Calculated properties

third intermediate in the aqueous cleavage of the Ge-O bond of GeF3-OSiH3 (a cluster model of SiGe's oxide) by HF with H3O⁺, 3 further explicit waters, etchant at 1 mol/L, its parts already together, associative path; at this point: adduct | B3LYP-D4/C-PCM | r(Ge–O_leaving) 1.978 Å
loss of O⁻ from MoO2FCl on gas-phase electron attachment to leave neutral MoOFCl | B2GP-PLYP-D3(BJ)//ωB97X-D3(BJ) (remark: not checked against measurements) | thermochemical threshold at 0 K 5.12 eV
wz-AlN:Zn,Hf with 16.7% Zn and 16.7% Hf as percentages of all cation sites, (0001) film at -1% biaxial strain, one quasi-random Al32Zn8Hf8N48 cell | r2SCAN+rVV10 (remark: not checked against measurements) | static relative permittivity ε_r normal to c at constant strain 9.36 | c-axis static dielectric constant, strain-clamped 12.44
Mo (Im-3m), in tension along [100], other stresses relaxed | DFT-r2SCAN | lowest vibrational frequency of a small supercell strained 12.5% in tension (rigid translations removed, imaginary shown as negative) 1.34 THz